According to r²SCAN, As1 Br1 Cd1 Zn1 [R3m] (remark: doubtful: it includes the strain energy of another functional's geometry) has an enthalpy of formation of -0.41 eV/atom.
At the PBE+D3 level, Al1 Ge1 Na3 Se1 [Ima2] (remark: doubtful: it includes the strain energy of another functional's geometry) shows an enthalpy of formation of -0.51 eV/atom.
According to PET-OMAD-S (machine-learned potential), As1 Bi1 Ga1 In1 [R3m] has an enthalpy of formation of -0.07 eV/atom.
At the r2SCAN+D3(BJ) level, S2 Se4 Sn3 [P$\bar{3}$m1] (ordering with P$\bar{3}$m1 symmetry, 17% of pairs unlike) shows an enthalpy of formation of -0.48 eV/atom.